We ran a mean-field microkinetic model on r2SCAN+rVV10//rev-vdW-DF2 (worse than guessing on published processes) on Ir deposition on an Ir(100) substrate by thermal ALD with sequential exposures to Ir(CH2CHCH2)3 and then O3 (doses: 10 Pa for 2 s then 100 Pa for 10 s, with 5 s purges) (remark: this model missed its lab check; the model has no sink for the precursor's carbon, so any that stays limits growth; no growth of Ir, with solid C favoured; that may be false, as this functional puts deposition too far uphill) and found that its net areal density of Ir atoms added per cycle at 100 °C is 0.00 atoms/nm².